DFT results

| crystal | system | method | remark | In 1s binding energy shift in the initial-state approximation, relative to the In mean in the pristine film [eV] | In 1s BE shift (initial state only, same atom, defective minus pristine) [eV] |
|---|---|---|---|---|---|
| low-density non-crystalline InGaZnO4 (mass density 5.53 g/cm³) | In atom (with a share of the trapped electrons; neighbours O at 2.11, 2.17, 2.21 and 2.54 Å; nearest metal Zn at 2.73 Å; 1.75 Å from the defect) at an O vacancy holding one H (charge -1; as H on metal; the missing O was bonded to 3 In and 1 Ga; nearest metals Zn at 1.4 Å, In at 1.8 Å, In at 2.3 Å, Ga at 3.0 Å and Ga at 3.5 Å) | DFT (r2SCAN) | not checked against measurements; a learned potential made the glass; metals trap two of the electrons, and in HSE06 such forms are almost never as stable as charge +1; includes a lasting rearrangement of the glass; without the cell's charged background, about 0.2 eV higher per unit of positive charge; with the core hole its sign may differ | 0.30 | 0.41 |